1. KTe₃ (Cmcm, no. 63): r²SCAN+rVV10 total magnetic moment per atom 0.0 μB per atom
2. GeNH (P-43m, no. 215): r²SCAN+D4 total magnetic moment per atom 0.0 μB per atom
3. kotoite-type Cd₃B₂O₆: DFT (r2SCAN) total magnetic moment per atom 0.0 μB per atom
4. SnP₂Se₆ (R3, no. 146): rev-vdW-DF2 total magnetic moment per atom 0.0 μB per atom
5. PtLiH₃ (Pm-3m, no. 221): DFT (r2SCAN) total magnetic moment per atom 0.0 μB per atom
6. Al₄CaLi (R-3m, no. 166): DFT (r2SCAN) total magnetic moment per atom 0.0 μB per atom
7. Ni₂YCaO₄ (P4/mmm, no. 123): DFT (r2SCAN) (remark: the magnetic order is undecided) total magnetic moment per atom 0.0 μB per atom
8. SnCdNa₂ (P6₃/mmc, no. 194): rev-vdW-DF2 total magnetic moment per atom 0.0 μB per atom
9. Pd₄Yb₃La (Im-3m, no. 229): DFT (r2SCAN) (remark: the magnetic order is undecided) total magnetic moment per atom 0.1 μB per atom
10. TiLi₄GeO₆ (C2/m, no. 12): DFT (r2SCAN) total magnetic moment per atom 0.0 μB per atom
11. AlLa₃O (Pm-3m, no. 221): DFT (r2SCAN) total magnetic moment per atom 0.0 μB per atom
12. ReNbTi₂ (Fm-3m, no. 225): DFT (r2SCAN) total magnetic moment per atom 0.0 μB per atom
13. SiP₂ (Pnnm, no. 58): DFT (r2SCAN) total magnetic moment per atom 0.0 μB per atom
14. BeSiSb₂ (P-4m2, no. 115): DFT (r2SCAN) total magnetic moment per atom 0.0 μB per atom
15. SnKO₂F (P4/mmm, no. 123): DFT (r2SCAN) total magnetic moment per atom 0.0 μB per atom
16. PbMgO(TeO3) (Pnma): r²SCAN+rVV10 total magnetic moment per atom 0.0 μB per atom